* diamond cubic Si (Fd3̄m), C_{Si}–N_{Si}, charge -1, C3v symmetry, local vibrational mode: the 2nd highest of 2, 2-fold degenerate: PBEsol at r²SCAN's lattice harmonic vibrational frequency (64-site supercell, single k-point) 672 cm⁻¹
* quartz (SiO₂) (P3₂21), As_{Si}–C_{O}, charge 0, C1 symmetry, local vibrational mode: the 2nd highest of 2, an asymmetric Si-C-As stretch, in a phonon gap: RPBE at r²SCAN's lattice (remark: its lab check passed, but had no case like this; may lie within the host's longitudinal optical band) harmonic frequency ω 889 cm⁻¹
* clean (0001) surface of the β polymorph of Si₃N₄, band of the antisymmetric Si-N stretch of N bonded to Hf and two Si (3 modes per cell) at the reacting site after the step HfCl4 → HfCl3* + Cl*, 1.5 nm² cell: GGA-PBEsol (remark: such values missed their lab check in r2SCAN+rVV10; the product may have lower forms) ω_harm (intensity-weighted mean) 939 cm⁻¹
* HfSiO₄ (I4₁/amd), N_{O}–Hᵢ, charge 0, C1 symmetry, local vibrational mode: the highest of 3, mainly a stretch of N-H: HSE06 at r²SCAN's lattice harmonic frequency ω 3400 cm⁻¹
* 4H-SiC (P6₃mc), antisite silicon on the carbon sublattice complexed with a vanadium substitutional on silicon, 4H polytype, charge +2, Cs symmetry, local vibrational mode: the 4th highest of 5, mostly of atoms other than the defect's Si, in a phonon gap: r²SCAN (remark: its lab check passed, but had no case like this) harmonic frequency ω 677 cm⁻¹
* baddeleyite-type HfO₂, Si_{Hf}–Ta_{Hf}, charge +1, C1 symmetry, local vibrational mode: the 2nd highest of 2, mainly a stretch of O-Si: PBEsol at r²SCAN's lattice (remark: its lab check passed, but had no case like this; may lie within the host's longitudinal optical band) harmonic frequency ω 830 cm⁻¹
* alpha-Al2O3 (R-3c), C on Al's site next to Ge on Al's site, charge +2, C3 symmetry, local vibrational mode: the highest of 2, 2-fold degenerate: HSE06 at r²SCAN's lattice (remark: its lab check passed, but had no case like this) harmonic frequency ω 1443 cm⁻¹
* Ge(100)-(2×1)-H phase with all dimers doubly occupied as H–Ge–Ge–H, band of the antisymmetric C-H stretch of CH3 bonded to N (the lower in wavenumber of 2 such; 9 modes per cell) at the reacting site after the step Ge-H* + Hf(NMe2)4 → Ge-Hf(NMe2)3* + HNMe2, 1.3 nm² cell: GGA-PBEsol (remark: the product may have lower forms) ω_harm (intensity-weighted mean) 2915 cm⁻¹
* zinc-blende GaAs, B_{Ga}, charge 0, Td symmetry, local vibrational mode: the only one, 3-fold degenerate: HSE06 at r²SCAN's lattice harmonic vibrational frequency (64-site supercell, single k-point) 524 cm⁻¹
* gaseous NbOF⁻, quartet, anion of: fluorooxoniobium: ωB97X-D3(BJ) (remark: a ground state's spin is unsure) harmonic vibrational frequency of mode 1 of 3 (ascending order) 164 cm⁻¹, harmonic vibrational frequency of mode 2 of 3 (ascending order) 514 cm⁻¹, harmonic vibrational frequency of mode 3 of 3 (ascending order) 930 cm⁻¹
* wurtzite AlN, B_{Al}–Hᵢ, charge -1, Cs symmetry, local vibrational mode: the 2nd highest of 5, a bend or wag of H across its bond to B: PBEsol at r²SCAN's lattice harmonic frequency ω 1622 cm⁻¹
* gaseous AlClBr2⁻, doublet, anion of: dibromochloroaluminium: ωB97X-D3(BJ) harmonic vibrational frequency of mode 1 of 6 (ascending order) 84 cm⁻¹, harmonic vibrational frequency of mode 2 of 6 (ascending order) 102 cm⁻¹, harmonic vibrational frequency of mode 3 of 6 (ascending order) 150 cm⁻¹, harmonic vibrational frequency of mode 4 of 6 (ascending order) 316 cm⁻¹, harmonic vibrational frequency of mode 5 of 6 (ascending order) 373 cm⁻¹, harmonic vibrational frequency of mode 6 of 6 (ascending order) 447 cm⁻¹
* HfZrO4 (Pc), Ta on Hf's site next to interstitial H, polar orthorhombic phase, Hf and Zr in alternate (001) planes, charge -2, C1 symmetry, local vibrational mode: the 2nd highest of 3: RPBE at r²SCAN's lattice harmonic frequency ω 1312 cm⁻¹